a-In–Ga–Zn–O with cation ratio In:Ga:Zn = 2:1:3, Zn atom (bonded to 4 O; to 5 O without the defect; 2.94 Å from the defect) at an O vacancy holding one H (charge -1; as H on metal; the missing O was bonded to 2 In and 2 Zn; nearest metals In at 1.4 Å, In at 2.3 Å, Zn at 2.4 Å, Zn at 3.1 Å and Zn at 3.1 Å); r2SCAN meta-GGA (remark: such values missed their lab check; a learned potential made the glass; it may ionize in a larger cell; metals trap two of the electrons, and in HSE06 such forms are almost never as stable as charge +1); ⁶⁷Zn quadrupole coupling constant (C_Q): -16.7 MHz; quadrupolar asymmetry: 0.72
gaseous AcOMe, name: methyl acetate; binary-encounter-Bethe (BEB) theory on G0W0 levels//ωB97X-D3(BJ) (remark: this method missed its lab check); total electron ionization (EI) cross-section maximum: 10.8 Å²
gas-phase abstraction NbH3Cp2 + NH2 → NbH2Cp2 + NH3; ωB97X-D3(BJ); internuclear separation of the reacting Nb–H bond in the first reactant: 1.74 Å; Nb-H Mayer BO (reacting bond, reactant 1): 0.85; Nb partial charge in the first reactant (Hirshfeld scheme): 0.41 e
silicon carbide (space group #186), substitutional C on the Si site at the Si-core 30° Shockley partial in the basal plane, 4H polytype, Burgers vector 1/3⟨1-100⟩, line along ⟨11-20⟩, glide plane (0001), core structure: glide set, with its core atoms paired along the line, one defect per 12.3 Å of line; r2SCAN meta-GGA; nearest-neighbor distance of C in bulk, q = 0: 1.67 Å; Löwdin partial charge of C in the bulk for the 0 charge state: 0.11 e; bulk defect relaxation volume (q = 0): -9.8 Å^3
uncovered (110) face of molybdenum, C atom (bonded to 3 H and Zn) of intact adsorbed ZnMe2, coverage 0.89 per nm²; r²SCAN ΔSCF on r²SCAN+rVV10 geometries (remark: not checked against measurements; at best metastable, as a reacted form is lower); ΔBE(C 1s) + Φ(adsorbate-free surface), relative to C coordinated to 3 H and one Zn in gaseous ZnMe2: -1.68 eV; initial-state part of the C 1s shift (relative to C bonded to 3 H and Zn in gaseous ZnMe2, after adding the adsorbate-free surface's work function): 1.21 eV; final-state (screening) part of the C 1s shift (relative to C bonded to 3 H and Zn in gaseous ZnMe2, after adding the adsorbate-free surface's work function): -2.89 eV
bare C54-TiSi2(001), F atom (bonded to Ti of the surface) of reacted TaF5 (split into F4Ta (on Si and Ti) and F (on Ti)), coverage 0.64 per nm²; r²SCAN+rVV10 (remark: the thin slab distorts; the surface is metastable, as it has a lower form; other products may be lower); adsorbate–surface F–Ti bond length: 1.79 Å; vertical distance above the highest heavy atom of the adsorbate-free surface: 1.9 Å
loss of one F atom from adsorbed RuOF4 to the Ru(0001) surface, leaving RuOF3* and F*, at a zinc precoverage of 15.7 atoms per nm², 1.02 nm² cell; harmonic transition-state theory on rev-vdW-DF2 (remark: this method missed its lab check on clean surfaces' barriers; an adsorbed state may be short-lived; the barrier may be far too high, as the path may not begin at the reactant's lowest pose; may be too fast, as any rise to the separated fragments isn't counted); log10 kf(200 °C) in s⁻¹: 7.8; log10 kf(300 °C) in s⁻¹: 8.5; log10 kf(400 °C) in s⁻¹: 9.1
gaseous SiH3(NEtMe), name: (ethylmethylamino)silane; binary-encounter-Bethe (BEB) theory on G0W0 levels//ωB97X-D3(BJ) (remark: not checked against measurements); electron energy at the peak of the ionisation cross section: 70 eV
gaseous RuOBr2, name: dibromooxoruthenium; binary-encounter-Bethe (BEB) theory on G0W0 levels//ωB97X-D3(BJ) (remark: not checked against measurements; a ground state's spin is unsure); electron-impact TICS at 70 eV: 14.9 Å²; electron-impact TICS at 100 eV: 14.4 Å²; electron-impact TICS at 200 eV: 11.3 Å²; electron-impact TICS at 500 eV: 6.66 Å²; electron-impact TICS at 1000 eV: 4.04 Å²
amorphous Ga-Zn-O with Ga:Zn = 1:2, O atom (bonded to 2 Ga and 1 Zn; 3.76 Å from the defect) at interstitial H (charge -1; as a hydroxyl; nearest metals Ga at 2.3 Å, Ga at 2.5 Å, Ga at 2.5 Å, Zn at 3.0 Å and Zn at 3.5 Å); HSE06 on r²SCAN geometries (remark: such values missed their lab check; a learned potential made the glass; metals trap two of the electrons, and in HSE06 such forms are almost never as stable as charge +1); nuclear quadrupole coupling constant C_Q of ¹⁷O: 5.20 MHz
subsurface H migration toward the (111) surface of Pd, the most weakly bound atom of an adsorbed layer of 15.1 H atoms/nm² (9 per cell), with the others left on the surface, from its most stable site 2.15 to 4.3 Å deep to that up to 2.15 Å deep, no tunneling; BEEF-vdW + harmonic transition-state theory on rescaled rev-vdW-DF2 geometries and vibrations (remark: not checked against measurements); log₁₀(k/s⁻¹) at 200 °C: 10.0; log₁₀(k/s⁻¹) at 300 °C: 10.3; log₁₀(k/s⁻¹) at 400 °C: 10.6
intermediate in the aqueous cleavage of the Ge-O bond of GeH3-OH by OH⁻, 3 further explicit waters, etchant at 1 mol/L, associative path; at this point: adduct; B3LYP-D4/C-PCM; Ge–O_LG distance (LG: leaving group): 2.041 Å
wurtzite gallium nitride (space group #186), nitrogen–scandium complex (N_i–Sc_Ga), charge +1, Cs symmetry, local vibrational mode: the 2nd highest of 2, in a phonon gap; HSE06 at r²SCAN's lattice (remark: its lab check passed, but had no case like this); harmonic vibrational frequency: 384 1/cm
ordered In0.25Al0.75P (space group #215), niobium atom occupying an indium lattice site (NbIn), an ordered alloy; DD-RSH-CAM; dNN(Nb–P) at q = -1: 2.47 Å; magnitude of the Nb displacement from its lattice site for defect charge -1: 0.06 Å
ZnF2(101), reaction ZnCl* + F* → Zn vacancy + ZnFCl(g) at a top Zn atom (originally bonded to 5 F), 1.32 nm² cell; rev-vdW-DF2//r²SCAN+rVV10 (remark: not checked against measurements); desorption energy of the volatile etch product: 2.77 eV
initially unpassivated rhodium (111) surface with hydrogen adsorbed to an areal density of 24.1 atoms/nm², reaction H(g) → H(surface), 0.75 nm² cell; r²SCAN+rVV10 (remark: this method missed its lab check; a rebuilt layer, which a real surface needn't reach; r2SCAN+rVV10's magnetism here may be an artefact); average reaction energy from zero to this coverage: -2.69 eV